First-principles data

Within RPBE on rescaled rev-vdW-DF2 geometries, O absorbed interstitially just under the Si-terminated CoSi<sub>2</sub>(111) surface (5 O adatoms per cell (10.1 nm⁻²), the most weakly bound one moved to its preferred subsurface site no deeper than 2.58 Å while the rest remain adsorbed) (remark: the same calculation in rev-vdW-DF2 missed its lab check on pure metals; the thin clean slab is slightly more stable with its upper planes slid; the layer reconstructs the surface, and other reconstructions may be lower; metastable, as a structure with a displaced host atom lies over 1 eV lower; reference state: metastable, as a structure with a displaced host atom lies lower) is found to have a relative energy vs. surface O of 1.10 eV.
Sodium substituting for carbon in beta-SiC was studied in G0W0@r2SCAN + r2SCAN relaxation energies (remark: an unsure finite-size correction; not converged with the cell's size; not checked against measurements), where its E(+3/+2) - E<sub>VBM</sub> equals 1.03 eV.
Within LDA, Ba-alloyed SrTiO<sub>3</sub> perovskite with 5 Ba on the Sr sublattice per 8 formula units (one quasi-random cell, stress-free, space group Cm, pseudocubic axes a ≤ b ≤ c, single domain at 0 K and fixed strain) (remark: the same calculation in r2SCAN+rVV10 missed its lab check; functionals disagree over twofold along one direction; the cell is polar, so this may be a frozen ferroelectric's response; omits the quantum motion that keeps real SrTiO3 non-polar) is found to have a lowest principal static dielectric constant of 107, an intermediate principal static dielectric constant of 219 and a maximum static dielectric eigenvalue ε<sub>max</sub> of 244.
B on Si's site in alpha-quartz SiO2 [P3221] was studied in r2SCAN with HSE06 band edges + a polaron self-interaction correction (remark: such peaks were too low in GaN; this method missed its lab check on levels), where its emission maximum assuming radiative electron capture by a center of charge 0 equals 3.37 eV.